DFT results

We ran PBEsol ΔSCF on HSE06 geometries on an O atom (bonded to 3 Al at 1.75 to 2.00 Å; 2.4 Å from the defect's centre; 3.0 Å into the amorphous Al2O3 from the interface) at an O vacancy with added 2 H (charge +4; 1.4 Å into the amorphous Al2O3 from the interface) in a stack of all-amorphous Al2O3-on-SiO2 stack (remark: atoms' shifts narrowly missed their lab check; one small model of the interface; includes a wider rearrangement of the stack; an unsure alignment; the passivant doesn't stay bonded at the defect) and found that its EB − ⟨EB⟩ for O 1s (average taken inside the amorphous Al2O3 without the defect) is 1.68 eV, its oxygen 1s chemical shift excluding final-state screening, referred to the average photoemission line inside the amorphous Al2O3 film without the defect is 1.81 eV and its final-state term in ΔEB(O 1s), taking the interior mean of the defect-free amorphous Al2O3 as zero is -0.13 eV. When an O atom (bonded to 1 H at 0.99 Å and 2 Al at 1.79 to 1.83 Å; bonded to the added H; 3.7 Å into the amorphous Al2O3 from the interface) at interstitial H (charge +1; 4.5 Å into the amorphous Al2O3 from the interface) in a stack of a-Al2O3/β-Ga2O3(-201) is calculated with HSE06 ΔSCF (remark: atoms' shifts narrowly missed their lab check; one small model of the interface; the glass has partly ordered; includes a wider rearrangement of the stack; includes this model's interface dipole), the total O 1s core-level shift referenced to the mean line of defect-free β-Ga2O3 is 1.92 eV.